According to r2SCAN, MnSbS$_{2}$Br (No. 12) has a minimum first-shell coordination distance d$_{min}$ of Sb of 2.485 angstrom and a longest Sb–neighbour distance in the first coordination sphere of 3.030 angstrom.